Within DFT-HSE06, baddeleyite-type scandium oxide fluoride is found to have a calculated minimum direct band gap of 6.53 eV.
Within DFT-HSE06, CsPt5IrTe2S10 (P2/m, no. 10) is found to have a calculated minimum direct band gap of 1.93 eV.
Within DFT-HSE06, NaScSnO4 (P21/c, no. 14) is found to have a calculated minimum direct band gap of 4.65 eV.
Within DFT-HSE06, AgSb2O6 (C2/c, no. 15) is found to have a calculated minimum direct band gap of 2.00 eV.
Within r2SCAN+rVV10, K2BaO2 (P-3m1, no. 164) is found to have a calculated minimum direct band gap of 3.17 eV.
Within DFT-HSE06, LiSr2Mg2AlN4 (P1, no. 1) is found to have a calculated minimum direct band gap of 2.83 eV and a calculated band gap with SOC of 2.83 eV.
La15AuO24 (P-1, no. 2) was studied in DFT-HSE06, where its calculated minimum direct band gap equals 3.59 eV and its calculated band gap with SOC equals 3.56 eV.
ilmenite NiTiO3 (R-3) was studied in DFT-HSE06, where its calculated minimum direct band gap equals 4.23 eV.
ZnInGaP4H4 (Pc, no. 7) was studied in DFT-HSE06, where its calculated minimum direct band gap equals 2.82 eV, its crystallographic density Dx equals 3.15 g cm⁻³ and its energy relative to the most stable decomposition products equals 29 meV/atom.
t-lanthanum orthovanadate was studied in DFT-HSE06, where its calculated minimum direct band gap equals 4.60 eV.
Within DFT-r2SCAN, zinc monouranate (P2/c, no. 13) is found to have a calculated minimum direct band gap of 1.87 eV.
BC2N (Cm, no. 8) was studied in DFT-HSE06, where its calculated minimum direct band gap equals 0.94 eV.
Within DFT-HSE06, lanthanum(III) tungstate (C2/c, no. 15) is found to have a calculated minimum direct band gap of 5.47 eV, a crystallographic density Dx of 6.50 g cm⁻³ and an energy relative to the most stable decomposition products of -19 meV/atom. In the lab, it shows a density of 6570 kg/m³, or 6.57 g/cm³.
Within DFT-HSE06, ThSiC2 (P21/c, no. 14) is found to have a calculated minimum direct band gap of 1.93 eV and a calculated band gap with SOC of 1.64 eV.
plumbic chloride (C2/c, no. 15) was studied in r2SCAN+rVV10, where its calculated minimum direct band gap equals 2.02 eV.
NaGaGeO4 (Pna21, no. 33) was studied in DFT-HSE06, where its calculated minimum direct band gap equals 5.26 eV and its calculated band gap with SOC equals 5.20 eV.